At the PBEsol on rescaled r2SCAN geometries level, a freestanding 0.71 nm thick membrane with (111) surface orientation, made of Au [Fm-3m] (3-layer slab at 300 K, current in the [10-1] direction) (remark: not checked against measurements) shows a ballistic conductance per width of 9.10 G₀/nm, a ballistic conductance per cross-sectional area of 0.998 ×10¹⁵ S/m², a ratio to the bulk's ballistic conductance per area of 1.09 and a ratio to the bulk's conductivity (at the same constant relaxation time) of 1.06.

According to DFT (r2SCAN), an O vacancy near the interface of HfO2/SiO2 on the Si(001) substrate (in the a-HfO2 film, 4.5 Å past its first interface with SiO2 (interface 2 of the stack), site's bonded neighbours: 3 Hf) (remark: one site in one model; a metastable level in HSE06; the glass itself may hold the carrier; a nearby site is lower; a lower state of another sort isn't counted; not converged with the cell's size; the same calculation in HSE06 missed its lab check) has a transition level above valence band of Si (+1/0) of 0.64 eV.